DFT results

With r2SCAN, we obtain for cubic spinel Ge3N4 an electron effective mass m* of 0.42 m_e.
Calculations on FrPdF3 [Pm-3m, cubic] with r2SCAN yield an electron effective mass m* of 1.90 m_e.
Calculations on Pa2OF8 [C2/m, monoclinic] with r2SCAN yield an electron effective mass m* of 12.00 m_e.
With r2SCAN, we obtain for SrMg3TiN4 [I41/a, tetragonal] an electron effective mass m* of 0.91 m_e.
With HSE06 + spin-orbit coupling, we obtain for GeSb2Se4 [R3m, rhombohedral] an electron effective mass m* of 0.16 m_e.
Calculations on C26H20Mn2N4O12P2 [P-1, triclinic] with r²SCAN+rVV10 yield an electron effective mass m* of 3.00 m_e.
With r²SCAN+rVV10, we obtain for DyErSe2Br2 [Pmm2, orthorhombic] an electron effective mass m* of 0.94 m_e.
Calculations on B18H16S2 [P21/c] with r²SCAN+rVV10 yield an electron effective mass m* of 5.40 m_e.
Calculations on Gd3NbO4S3 [Pna21, orthorhombic] with r2SCAN yield an electron effective mass m* of 17.00 m_e.
Calculations on CoGeAsO6 [C2/c] with r²SCAN+U yield an electron effective mass m* of 6.70 m_e.
With r²SCAN+rVV10, we obtain for Y7PtBr12 [R-3, rhombohedral] an electron effective mass m* of 1.30 m_e.
Calculations on U(PO4)Cl [Cmcm, orthorhombic] with r²SCAN+U yield an electron effective mass m* of 7.30 m_e.
Calculations on Si2Se3S [Cm, monoclinic] with r²SCAN+rVV10 yield an electron effective mass m* of 0.78 m_e.
Calculations on Cs2PbUS4 [P2/m, monoclinic] with r²SCAN+rVV10 yield an electron effective mass m* of 5.10 m_e.
With r²SCAN+rVV10, we obtain for RbBBr4 [Pmn21, orthorhombic] an electron effective mass m* of 1.30 m_e.
With r²SCAN+rVV10, we obtain for Cs2KNp3S8 [R3m, rhombohedral] an electron effective mass m* of 4.10 m_e.
Calculations on Ca2AlNbO6 [P21/c, monoclinic] with r2SCAN yield an electron effective mass m* of 2.10 m_e.
With r²SCAN+rVV10, we obtain for TeS2 [P-3m1, trigonal] an electron effective mass m* of 0.19 m_e.
With r2SCAN, we obtain for LiCaTa2O6F [Imma, orthorhombic] an electron effective mass m* of 0.88 m_e.
With r²SCAN+U+rVV10, we obtain for InCrF6 [C2/m, monoclinic] an electron effective mass m* of 2.00 m_e.
With r²SCAN+U, we obtain for TiVMoO6 [P42nm, tetragonal] an electron effective mass m* of 2.70 m_e.
With r²SCAN+rVV10, we obtain for BeN6O14 [Fdd2, orthorhombic] an electron effective mass m* of 34.00 m_e.
With r²SCAN+rVV10, we obtain for K2HfI2Br4 [I4/mmm, tetragonal] an electron effective mass m* of 1.30 m_e.
Calculations on TlMgUCl6 [P-31c, trigonal] with r²SCAN+U yield an electron effective mass m* of 5.30 m_e.
Calculations on Na2Ag2CdBr6 [C2/m, monoclinic] with r²SCAN+rVV10 yield an electron effective mass m* of 0.33 m_e.
Calculations on BaGaBi [P3m1, trigonal] with r²SCAN+rVV10 yield an electron effective mass m* of 0.31 m_e.
Calculations on NaBaCr2F9 [P21/c, monoclinic] with r²SCAN+U yield an electron effective mass m* of 20.00 m_e.
With r2SCAN, we obtain for CdNiIO6 [P-31c] an electron effective mass m* of 7.70 m_e.
With r2SCAN, we obtain for LaNpN3 [Imma, orthorhombic] an electron effective mass m* of 0.95 m_e.
With r2SCAN, we obtain for NaAuS3 [C2/c, monoclinic] an electron effective mass m* of 0.59 m_e.
Calculations on CaB2O4 [P63] with r2SCAN yield an electron effective mass m* of 3.50 m_e.
Calculations on CdSiN2 [I-42d, tetragonal] with r2SCAN yield an electron effective mass m* of 0.33 m_e.